Computed values

rev-vdW-DF2 gives bond scission in adsorbed SiHF yielding SiH* + F* on the Si/Ti-terminated (131) plane of the C54 polymorph of TiSi2 (Miller indices for a < b < c) (remark: the saddle is mainly another motion than the bond's breaking) a F-Si bond length in the transition state (breaking bond) of 1.78 Å, a transition-state imaginary-mode wavenumber with immobile slab atoms, sign dropped of 117 cm-1, a Q_ads^TS (Bader, net) of -0.47 e and a ZPE correction to E_a,fwd of -0.03 eV. rev-vdW-DF2 predicts that SiF2I(ads) → SiFI(ads) + F(ads) on Si-terminated CoSi2(111) has a F-Si bond length in the transition state (breaking bond) of 2.32 Å, a transition-state imaginary-mode wavenumber with immobile slab atoms, sign dropped of 123 cm-1, a Q_ads^TS (Bader, net) of -0.57 e and a ZPE correction to E_a,fwd of -0.03 eV. rev-vdW-DF2 predicts that the dissociation of adsorbed SiF2 into adsorbed SiF and F on Si-precovered Mo(110) (14.3 Si atoms per nm²) (periodic surface cell of 1.12 square nanometres) (remark: the saddle has no imaginary mode on a rigid slab) has a F-Si bond length in the transition state (breaking bond) of 2.08 Å, a Q_ads^TS (Bader, net) of -0.49 e and a ZPE correction to E_a,fwd of -0.03 eV. rev-vdW-DF2 predicts that SiHF2(ads) → SiHF(ads) + F(ads) on Si-terminated NbSi2(10-12) has a F-Si bond length in the transition state (breaking bond) of 2.02 Å, a transition-state imaginary-mode wavenumber with immobile slab atoms, sign dropped of 130 cm-1, a Q_ads^TS (Bader, net) of -0.88 e and a ZPE correction to E_a,fwd of -0.03 eV. rev-vdW-DF2 predicts that SiClF2* ⟶ SiClF* + F* at the Si-terminated (011) facet of PtSi (lattice constants b < a < c) has a F-Si bond length in the transition state (breaking bond) of 2.35 Å, a transition-state imaginary-mode wavenumber with immobile slab atoms, sign dropped of 61 cm-1, a Q_ads^TS (Bader, net) of -0.36 e and a ZPE correction to E_a,fwd of -0.04 eV. rev-vdW-DF2 predicts that the dissociation of SiH2F* into SiH2* and F* on Si-terminated hexagonal MoSi2(10-11) (remark: the surface itself rearranges; further bonds break past the saddle) has a F-Si bond length in the transition state (breaking bond) of 1.76 Å, a transition-state imaginary-mode wavenumber with immobile slab atoms, sign dropped of 7 cm-1, a Q_ads^TS (Bader, net) of -0.46 e and a ZPE correction to E_a,fwd of -0.01 eV.